Computed values

At the DFT (PBE) level, manganese copper antimonide (MnCu7Sb4) (space group Amm2, #38) (-2% axial strain in the [001] direction) shows a longest Mn–neighbour distance in the first coordination sphere of 2.883 Å and an average lateral strain of 0.818 %.
According to DFT (PBEsol), MnFe3Ni4 (space group P2/m) (-1.5% biaxial strain in the (001) plane) has a longest Mn–neighbour distance in the first coordination sphere of 2.485 Å and a strain along the (001) plane normal of 0.603 %.
According to DFT (PBE), manganese nickel chloride (MnNiCl4) (space group Cmmm, #65) has a longest Mn–neighbour distance in the first coordination sphere of 2.547 Å.
At the DFT (PBEsol) level, the Mn-Fe-Pd-Ni compound MnFe2Pd4Ni5 (space group Pmm2, #25) (biaxially strained by +2.4% in the (100) plane) shows a longest Mn–neighbour distance in the first coordination sphere of 2.830 Å and a strain along the (100) plane normal of -2.826 %.